DFT results

| Formula | Symmetry | Functional | Enthalpy of formation [eV atom⁻¹] | observed |
|---|---|---|---|---|
| trisodium orthoborate (Na<sub>3</sub>BO<sub>3</sub>) | P-62m, No. 189 | DFT-r2SCAN | -2.09 | - |
| TiCCl4F4 | P-1 | r2SCAN+rVV10 | -1.93 | - |
| manganous bromide (MnBr<sub>2</sub>) | P-31m, No. 162 | r2SCAN+U+rVV10 | -1.21 | MnBr2 (P-3m1): formation enthalpy -92.6 kcal/mol |
| ordered LiI<sub>0.5</sub>Br<sub>0.5</sub> | Pmc2<sub>1</sub>, No. 26 | r2SCAN+rVV10 | -1.54 | - |
| potassium fluoride (KF) | F-43m, No. 216 | DFT-PBE | -2.63 | KF (Fm-3m): formation enthalpy -567.3 kJ/mol (298 K) |
| Ba3W2Mo2O12 | P-4m2 | r2SCAN+U | -2.62 | - |
| cadmium(II) telluride (CdTe) | P4/nmm, No. 129 | r2SCAN+rVV10 | -0.41 | CdTe (F-43m): formation enthalpy -92.5 kJ/mol, or -0.479 eV/atom (single crystal, 298 K) |
| TbOBr | P4/nmm, No. 129 | DFT-PBE | -2.92 | - |